First-principles data

α-aluminium oxide, C_O–Mg_Al complex, charge -1, spin 1, about C1 symmetry, nucleus: Mg with 5 O at 1.93 to 2.17 Å and 1 C at 2.20 Å, part of the defect, 2.2 Å from the atom with the most spin
functional: HSE06
remark: the isotropic part lacks core polarization
smallest-magnitude principal value of the ²⁵Mg hyperfine tensor: -5.12 MHz
²⁵Mg A-tensor eigenvalue ranked second by absolute value: -5.16 MHz
largest-magnitude principal value of the ²⁵Mg hyperfine tensor: -9.08 MHz

Si(100)-(2×1), with one F on each dimer atom, C atom (in C2H6N; bonded to 3 H and N; one of 2 alike) of reacted Ti(NMe2)4 (split into C6H18FN3Ti (with F from the slab, with no bond to the surface) and C2H6N (on Si)), coverage 0.85 per nm²
functional: r2SCAN ΔSCF on r2SCAN+rVV10 geometries
remark: not checked against measurements; other products may be lower
ΔBE(C 1s) referenced to C with 3 H neighbors and one N neighbor in gaseous Ti(NMe2)4, 8-atom average: 0.36 eV
initial-state part of the C 1s shift (relative to C bonded to 3 H and N in gaseous Ti(NMe2)4, a mean over 8 such atoms): 1.72 eV
final-state (screening) part of the C 1s shift (relative to C bonded to 3 H and N in gaseous Ti(NMe2)4, a mean over 8 such atoms): -1.36 eV

sublimation 1/2 Fe2(StBu)2(NO)4(s) → FeC4H9N2O2S(g), molecular crystal, space group C2/m, 1 formula unit per primitive cell
functional: rev-vdW-DF2
remark: this method missed its lab check on differences between like compounds; probably too high, as the crystal has no thermal expansion or disorder
entropy of sublimation at 298 K and 1 bar: 232 J/(mol K)

Al(N(CH3)2)3 adsorbed on Al-terminated RuAl(100) precovered with 11.2 F per nm², 1.61 nm² cell
functional: r2SCAN+rVV10//rev-vdW-DF2
remark: the same calculation in rev-vdW-DF2 missed its lab check on clean surfaces; the layer rearranges into a higher form than its reference, and a lower one may exist; the search may have missed a lower arrangement of the layer
adsorption energy (negative values indicate binding): -3.62 eV

paraguanajuatite (bismuth triselenide), Ge_Bi, with the pure elements as reservoirs
functional: rev-vdW-DF2 with HSE06 band edges
remark: not checked against measurements
formation energy (EF = Eg/2): 0.56 eV
thermodynamically stable charge state at EF = E_VBM + Eg/2: -1 e

Co at the Ir Σ3 (111)[1-10] symmetric tilt GB (fcc), one solute atom per 0.77 nm²
functional: RPBE
remark: only its sign in r2SCAN was checked against measurements
change in Griffith work of interfacial separation per solute atom (Rice-Wang, negative if embrittling), solute kept at the site where cleavage finds it: 0.18 eV

slab model of the monoclinic HfO2 (001) surface (P21/c, free-standing, 6 cation layers), 2×1 cell, bare, doped with 1 Al for Hf and 1 F for O per 53 Å² cell, dopants in the outermost cation layer
functional: r2SCAN on r2SCAN+rVV10 geometries
remark: the same calculation in r2SCAN+rVV10 missed its lab check; includes a lasting rearrangement of the host
segregation energy relative to the film center (negative = favorable): -1.947 eV per Al

amorphous In-Ga-Zn oxide (In:Ga:Zn = 10:1:1), O atom (bonded to 4 In; 3.70 Å from the defect) at interstitial H (charge -1; as a hydroxyl; nearest metals In at 2.7 Å, In at 2.8 Å, Zn at 2.9 Å, In at 3.2 Å and In at 3.3 Å)
functional: HSE06 on r2SCAN geometries
remark: such values missed their lab check; a learned potential made the glass; it may ionize in a larger cell; metals trap two of the electrons, and in HSE06 such forms are almost never as stable as charge +1
electric quadrupole coupling constant C_Q of the O-17 nucleus: 2.29 MHz

amorphous form of In2O3, O atom (bonded to 3 In; to 4 In without the defect; 2.95 Å from the defect) at interstitial H (charge -1; as a hydroxyl; nearest metals In at 2.6 Å, In at 2.7 Å, In at 2.7 Å, In at 2.8 Å and In at 2.9 Å)
functional: r²SCAN
remark: such values missed their lab check; a learned potential made the glass; it may ionize in a larger cell; metals trap two of the electrons, and in HSE06 such forms are almost never as stable as charge +1; includes a lasting rearrangement of the glass
electric quadrupole coupling constant C_Q of the O-17 nucleus: 5.10 MHz
quadrupole asymmetry parameter η: 0.24

the reaction Co(acac)2(g) + 2/3 Si3H8(g) → CoSi2(s) + 6/5 CH2CCCCH2(g) + 4 CO(g) + 109/15 H2(g), acac: acetylacetonate
functional: RPBE//rev-vdW-DF2
remark: this method missed its lab check, putting depositions too far uphill
reaction energy (electronic): 7.73 eV
free energy change of the reaction at 200 °C, 1 bar of each gas: -0.80 eV
free energy change of the reaction at 300 °C, 1 bar of each gas: -2.26 eV
free energy change of the reaction at 400 °C, 1 bar of each gas: -3.74 eV

the gas-phase protolysis MoCl5 + PH3 → Mo(PH2)Cl4 + HCl
functional: ωB97X-D3(BJ)
Mo–P internuclear separation for the new bond in the first-listed product: 2.35 angstrom
MBO of the newly formed Mo–P bond in product 1: 1.25
Hirshfeld charge of Mo in the first product: 0.56 e
newly formed H–Cl bond distance in product 2: 1.28 angstrom
Mayer bond order of the new H-Cl bond in the second product: 0.99

α-cristobalite SiO2(101) with 4.9 single Si-OH groups per nm², reaction O-GeMe3* + O3 → O-GeMe2(OOOMe)* (oxidant's insertion; following O-H* + GeMe4 → O-GeMe3* + CH4; the grafted Ge is bonded to one O of the surface), 1.63 nm² cell
functional: transition-state theory on rev-vdW-DF2//r2SCAN+rVV10
remark: not checked against measurements; one determinant describes ozone poorly
log10 k_ads→TS (k in s⁻¹) at 300 °C: 2.9
log10 k_ads→TS (k in s⁻¹) at 400 °C: 4.2

ordered In0.5Al0.5P in P-4m2, tetragonal, As_i
functional: HSE06
remark: a lower state may be missing; this method missed its lab check on levels
zero-phonon line (ZPL) for hole capture at q = 0: 1.18 eV
reorganisation energy λ for hole capture by a centre of charge 0: 0.93 eV

ordered Mg0.75Cd0.25Te in P-43m, cubic, Nb_Cd, an ordered alloy
functional: r2SCAN+rVV10
remark: the spin is unsure
no. of unpaired e⁻ (charge +2): 1
no. of unpaired e⁻ (charge +1): 2
no. of unpaired e⁻ (charge 0): 3
local magnetic moment on the Nb atom in charge state +2, within its PAW sphere: 0.81 Bohr magnetons
local magnetic moment on the Nb atom in charge state +1, within its PAW sphere: 1.46 Bohr magnetons
local magnetic moment on the Nb atom in charge state 0, within its PAW sphere: 1.99 Bohr magnetons

a-GaZnO (Ga:Zn = 1:1), O atom (bonded to 1 Ga and 3 Zn; 3.50 Å from the defect) at an O vacancy holding one H (charge +1; as H on metal; the missing O was bonded to 1 Ga and 2 Zn; nearest metals Zn at 2.0 Å, Ga at 2.1 Å, Zn at 2.3 Å, Ga at 2.9 Å and Ga at 3.2 Å)
functional: r²SCAN
remark: not checked against measurements; a learned potential made the glass; without the cell's charged background, about 0.2 eV higher per unit of positive charge; with the core hole its sign may differ
initial-state O 1s core-level binding energy shift relative to the O average in the defect-free film: -0.10 eV
ΔEB(O 1s, initial state) with respect to the same site in the defect-free cell: 0.23 eV

pristine Rh(111), gain peak (mostly the antisymmetric deformation of CH3 bonded to N) in the infrared difference spectrum (after less before, reacting groups only, field normal to the surface, 20 cm-1 line width) of the step SiMe3(NMe2) → SiMe3* + NMe2*, 1.0 nm² cell
functional: r2SCAN+rVV10
remark: not checked against measurements; the product may have lower forms
IR intensity gain per cell, expressed as a single line of equal peak height: 1.7 km/mol

zinc(II) oxide, S_O–Vac_Zn complex, charge 0, Cs symmetry, local vibrational mode: the 2nd highest of 4 found about its light atoms, mostly of atoms other than the defect's S, in a phonon gap
functional: r²SCAN
remark: its lab check passed, but had no case like this
harmonic frequency: 368 cm⁻¹
harmonic LVM frequency with the defect's S as S-34 instead of S-32: 367 cm⁻¹
harmonic LVM frequency with one ¹⁶O located 1.75 Å from the defect S replaced by ¹⁸O: 354 cm⁻¹

Ru in P63/mmc, adsorbed atomic Si on the (0001) surface, unreconstructed, with the B step (close-packed, with a triangular microfacet), on the vicinal (01-19) surface with terraces 10.5 Å wide on average, between A and B steps in turn, one Si per 8.1 Å of step
functional: RPBE on rescaled PBEsol geometries
remark: the same calculation in r2SCAN+rVV10 missed its lab check
step-edge binding energy Eb (most favourable terrace site to most favourable step site, positive for attraction to the step): 0.68 eV
change in step line energy upon Si segregation from the terrace to the step edge: -83 meV/Å
log₁₀(θ_step/θ_terrace) for the most favorable step and terrace sites in the dilute Boltzmann limit at 25 °C: 11.4
log₁₀(θ_step/θ_terrace) for the most favorable step and terrace sites in the dilute Boltzmann limit at 200 °C: 7.2
log₁₀(θ_step/θ_terrace) for the most favorable step and terrace sites in the dilute Boltzmann limit at 400 °C: 5.1

Hf0.5Zr0.5O2 (polar orthorhombic Pca2₁) doped with Sr on 3.12% of the cation sublattice and charge-balanced by vacancies on 1.56% of O sites, (001) film at -2% biaxial strain, one quasi-random Zr16Hf15SrO63 cell, uniform polarization reversal with oxygen crossing the cation planes, through Pbcm
functional: PBEsol
remark: not checked against measurements
ferroelectric switching barrier: 128.5 meV per formula unit
ΔE between final and initial polarization states, E_final − E_initial, with dopants kept on their original sites: 0.6 meV per formula unit
c-axis spontaneous polarization, half the polarization change on switching: 63.9 μC/cm²

IGZO in P2/m, monoclinic, N_O–Sn_In complex, with its cations ordered, on the In site with 6 O neighbours at a mean 2.19 Å and the O site with 3 In + 1 Zn neighbours at a mean 2.12 Å, net spin 2 μB at charge +2 and 1 μB at charge +1, in a metastable form at charge +1
functional: r²SCAN
remark: one charge is never the lowest (negative U); the pair isn't bound at some charges; one charge would lose its carrier to a band; from an extrapolated curve; such values missed their lab check
Franck–Condon relaxation energy in charge state +2 after a vertical transition from charge state +1: 0.56 eV
Huang–Rhys factor for lattice relaxation after the charge-state change +1 → +2, evaluated in charge state +2: 18

Ge(100)-(2×1) with H-Ge-Ge-H surface dimers, reaction Ge-H* + SiH2Cl2 → Ge-SiH2Cl* + HCl (ligand exchange on a hydrogen-ended surface), 1.28 nm² cell
functional: RPBE//r2SCAN+rVV10
remark: not checked against measurements
precursor-state adsorption energy before reaction (negative = bound): 0.26 eV
reaction energy after desorption of the gaseous product, relative to the separated reactants: 0.67 eV
energy of reaction from isolated reactants to adsorbed products, before any product desorbs: 0.95 eV
desorption energy E_des (gaseous product): -0.28 eV

SnF4(001), reaction Sn* + THF(g) → Sn(THF)* at a top Sn atom (originally bonded to 6 F), 1.65 nm² cell
functional: rev-vdW-DF2//r2SCAN+rVV10
remark: not checked against measurements
reaction energy ΔE for taking up the ligand: -1.48 eV

Si–Br bond scission by HF2⁻(aq) in the Si(SiH3)3–Br cluster representing a halogen-etched Si surface, 2 further explicit waters, etchant at 1 mol/L, associative path
functional: ωB97M-V/SMD//B3LYP-D4
remark: this method missed its lab check; no saddle was found, so a constrained structure stands in for it
TS1 electronic energy relative to the free reactants (Si-F bond forms): -22.4 kJ/mol
ΔE(TS2, Si–Br cleavage) relative to separated reactants: -78.9 kJ/mol

OH⁻-mediated Ga–O bond scission in the Ga2O3 model cluster GaCl2(H2O)-OGa(OH)2(H2O) in water, 3 further explicit waters, etchant at 1 mol/L, hydrolysis
functional: r2SCAN-D4/SMD//B3LYP-D4
remark: this method missed its lab check; includes the metal's uptake of water; the metal may hold too few waters; forms with a further bridge, which can be much lower, were left out
complexation free energy at 25 °C (reactant complex minus separated reactants): -69.3 kJ/mol
ΔGTS relative to the free reactants for Ga–O bond scission at 25 °C: -41.5 kJ/mol
Gibbs energy ΔG of the post-reactive complex relative to the reactants at infinite separation (25 °C): -61.8 kJ/mol

an extra Ca atom in amorphous Al3O3N, mean over cells' lowest sites
functional: r2SCAN+rVV10 on r2SCAN geometries
remark: not checked against measurements; a learned potential made the glass; a charge between them is left out, as it didn't stay on the guest
(2+/0) defect level above the top of the valence band: 2.79 eV

osmium monosilicide in Pm-3m, cubic, unsupported (111) film with a thickness of 1.78 nm, made, 21 atomic layers, both faces Si-terminated
functional: r²SCAN
remark: this method missed its lab check on elements' work functions
electron work function: 5.12 eV

the aqueous cleavage of the Si-N bond of Si(OH)3-N(CH3)SiH3 (a cluster model of SiCN) by HF, 3 further explicit waters, etchant at 1 mol/L, associative path
functional: LC-ωPBE-D3(BJ)/SMD//B3LYP-D4
remark: this method missed its lab check; ωB97M-V's Si-N barriers are far below those from measured etch rates
effective activation Gibbs energy at 25 °C (maximum rise above the lowest preceding minimum, reactants included): 40.3 kJ/mol
log10 of the per-bond transition state theory rate in s⁻¹ at 25 °C in 1 M etchant: 5.7

beta-gallia in C2/m, monoclinic, Sb_Ga, on the Ga site with 6 O neighbours at a mean 2.00 Å, net spin 1 μB at charge +1 and 0 μB at charge 0
functional: r²SCAN
remark: one charge is never the lowest (negative U); the host also self-traps holes; such energies were too low in their lab check
vertical emission energy for radiative hole capture at charge state 0: 1.42 eV

single Si vacancy at the Si-terminated C11b-WSi2(112) surface, top atoms shifted to the lowest form found in the cut's own cell
functional: RPBE
remark: not checked against measurements; may depend on the cell's size; this form of the face wouldn't be stable in equilibrium; may not be converged with the cell's size
E_f,eff (300 °C, stoichiometric bulk reference): 0.81 eV

interstitial Ir in amorphous La2Hf2O7, charge +3, Fermi level at mid-gap, mean over cells' lowest sites
functional: PBEsol on r2SCAN geometries
remark: not checked against measurements; a learned potential made the glass; the glass settled further in some cells
solution energy with bulk iridium as the reference state: 4.09 eV
solution energy (atomic Ir reference): -4.28 eV

rhodium silicide in Pnma, orthorhombic, Br_i, Br takes a site of Si and pushes that atom out, under 1 bar of Br2, if no compound forms
functional: r²SCAN
remark: not checked against measurements; the lowest interstitial has a host atom off its site, which may take a high barrier to reach; the small cell strains the interstitial, raising its energy
common logarithm of the equilibrium Br-to-host atom ratio in solid solution at 100 °C: -80.3
common logarithm of the equilibrium Br-to-host atom ratio in solid solution at 400 °C: -46.5
common logarithm of the equilibrium Br-to-host atom ratio in solid solution at 800 °C: -30.8

nitrogen vacancy with added fluorine near the interface of pseudomorphic Al0.25Ga0.75N on GaN(0001), 1.6 Å into the Al0.25Ga0.75N from interface 2, the N face, (000-1), of GaN against Al0.25Ga0.75N
functional: HSE06
remark: one site in one model; not checked against measurements
binding energy (positive if bound) relative to interstitial F 4.5 Å into the Al0.25Ga0.75N (Fermi level at the VBM of GaN): 7.11 eV
binding energy (positive if bound) relative to interstitial F 4.5 Å into the Al0.25Ga0.75N (Fermi level at mid-gap of GaN): 4.79 eV
binding energy (positive if bound) relative to interstitial F 4.5 Å into the Al0.25Ga0.75N (Fermi level at the CBM of GaN): 2.82 eV